DFT results

Formula & System & Functional & Remark & Result \\
\hline
rutile TiO2 & (111) film at +1% biaxial strain, space group C2/c & r²SCAN+rVV10 & not checked against measurements; its symmetry isn't settled & fractional contribution of oxygen to the valence band edge 0.96; proportion of the conduction band edge derived from titanium states 0.97 \\
rutile-structured TiO$_2$ & P1 film, (101) orientation, epitaxially clamped to MoO$_2$ & r²SCAN+rVV10 & not checked against measurements & fractional contribution of oxygen to the valence band edge 0.94; fractional contribution of titanium to the valence band edge 0.06; proportion of the conduction band edge derived from titanium states 0.95; proportion of the conduction band edge derived from oxygen states 0.05 \\
TiO$_2$ in the rutile structure with Al on 2 of the Ti sites and 1 O site left vacant in 16 formula units & lowest-energy arrangement considered, (110) film with in-plane lattice parameters fixed to those of MoO$_2$, SG C2 & r²SCAN+rVV10 & not checked against measurements; the rutile cell can't hold a distortion that may lower it; for one orientation of the dopants & fractional contribution of oxygen to the valence band edge 0.94; fractional contribution of titanium to the valence band edge 0.06; proportion of the conduction band edge derived from titanium states 0.94; proportion of the conduction band edge derived from oxygen states 0.06 \\
perovskite-type SrHfO$_3$ incorporating 1 Al on the Hf sublattice and 1 H in the interstices per 8 formula units & most stable of the configurations tested, unstressed, P1 space group & r²SCAN+rVV10 & not checked against measurements & fractional contribution of oxygen to the valence band edge 0.96; proportion of the conduction band edge derived from hafnium states 0.79; proportion of the conduction band edge derived from strontium states 0.13; proportion of the conduction band edge derived from oxygen states 0.08 \\
perovskite-phase SrTiO$_3$ with 1 tungsten substituted for titanium and 1 strontium vacancy for every 8 formula units & lowest arrangement found, stress-free, space group R3 & r²SCAN+rVV10 & not checked against measurements & fractional contribution of oxygen to the valence band edge 0.98; proportion of the conduction band edge derived from titanium states 0.59; proportion of the conduction band edge derived from tungsten states 0.28; proportion of the conduction band edge derived from oxygen states 0.11 \\
TiO$_2$ in the rutile structure with Sc on 2 of the Ti sites and 1 O site left vacant in 8 formula units & lowest-energy arrangement considered, (101) film with in-plane lattice parameters fixed to those of IrO$_2$, SG P1 & r²SCAN+rVV10 & not checked against measurements & fractional contribution of oxygen to the valence band edge 0.99; proportion of the conduction band edge derived from titanium states 0.90; proportion of the conduction band edge derived from oxygen states 0.08 \\
perovskite-phase CaHfO$_3$ & epitaxial (110) film, in-plane biaxial strain of -2%, orthorhombic Pnma & r²SCAN+rVV10 & not checked against measurements & fractional contribution of oxygen to the valence band edge 0.94; fractional contribution of hafnium to the valence band edge 0.05; proportion of the conduction band edge derived from hafnium states 0.85; proportion of the conduction band edge derived from oxygen states 0.08; proportion of the conduction band edge derived from calcium states 0.07 \\
Y/Al co-doped SrTiO$_3$ perovskite (6 Y replacing Sr and 6 Al replacing Ti per 8 f.u.) & one quasi-random cell, stress-free, space group Pm & r²SCAN+rVV10 & not checked against measurements & fractional contribution of oxygen to the valence band edge 0.92; proportion of the conduction band edge derived from titanium states 0.83; proportion of the conduction band edge derived from oxygen states 0.15 \\
perovskite BaTiO3 with 3 Ca for Ba in 8 formula units & one quasi-random cell, stress-free, space group Pmm2 & r²SCAN+rVV10 & not checked against measurements & fractional contribution of oxygen to the valence band edge 0.99; proportion of the conduction band edge derived from titanium states 0.96 \\
rutile TiO2 with 2 Ga for Ti and 1 O vacancy in 8 formula units & lowest arrangement found, (110) film at -2% biaxial strain, space group Cm & r²SCAN+rVV10 & not checked against measurements; for one orientation of the dopants & fractional contribution of oxygen to the valence band edge 0.98; proportion of the conduction band edge derived from titanium states 0.87; proportion of the conduction band edge derived from oxygen states 0.07; proportion of the conduction band edge derived from gallium states 0.06 \\
perovskite-phase LaLuO$_3$ & epitaxial (001) film, in-plane biaxial strain of 0%, orthorhombic Pnma & r²SCAN+rVV10 & not checked against measurements; 4f levels left out & fractional contribution of oxygen to the valence band edge 0.87; fractional contribution of lutetium to the valence band edge 0.07; fractional contribution of lanthanum to the valence band edge 0.05; proportion of the conduction band edge derived from lanthanum states 0.70; proportion of the conduction band edge derived from lutetium states 0.27 \\
yttrium- and vanadium-doped TiO$_2$ anatase (1 Y and 1 V in place of titanium in 8 formula units) & most stable ordering identified (Cm), optimized at zero stress & r²SCAN+rVV10 & not checked against measurements; functionals give different space groups & fractional contribution of oxygen to the valence band edge 0.94; fractional contribution of titanium to the valence band edge 0.05; proportion of the conduction band edge derived from vanadium states 0.71; proportion of the conduction band edge derived from titanium states 0.14; proportion of the conduction band edge derived from oxygen states 0.09; proportion of the conduction band edge derived from yttrium states 0.06 \\
perovskite (SrHfO$_3$)_8 cell with Mg occupying 1 and Nb occupying 2 of the Hf positions & minimum-energy configuration among those examined, no residual stress, sp. gr. P$\bar{1}$ & r²SCAN+rVV10 & not checked against measurements & fractional contribution of oxygen to the valence band edge 0.94; proportion of the conduction band edge derived from niobium states 0.62; proportion of the conduction band edge derived from hafnium states 0.20; proportion of the conduction band edge derived from oxygen states 0.14 \\
anatase TiO2 with 1 Hf for Ti in 8 formula units & (001) film at -2% biaxial strain, space group P-4 & r²SCAN+rVV10 & not checked against measurements & fractional contribution of oxygen to the valence band edge 0.97; proportion of the conduction band edge derived from titanium states 0.98 \\
anatase-phase TiO$_2$ in which tellurium replaces 2 of the titanium atoms in 8 formula units & single stress-free SQS cell, P$\bar{1}$ & r²SCAN+rVV10 & not checked against measurements & fractional contribution of oxygen to the valence band edge 0.80; fractional contribution of tellurium to the valence band edge 0.15; fractional contribution of titanium to the valence band edge 0.05; proportion of the conduction band edge derived from titanium states 0.95; proportion of the conduction band edge derived from oxygen states 0.05 \\
rock-salt MgO supercell with 2 of its 16 Mg atoms replaced by Be & coherent (111) epilayer on VN, single SQS cell with P1 symmetry & r²SCAN+rVV10 & not checked against measurements & fractional contribution of oxygen to the valence band edge 0.97; proportion of the conduction band edge derived from oxygen states 0.50; proportion of the conduction band edge derived from magnesium states 0.38; proportion of the conduction band edge derived from beryllium states 0.12 \\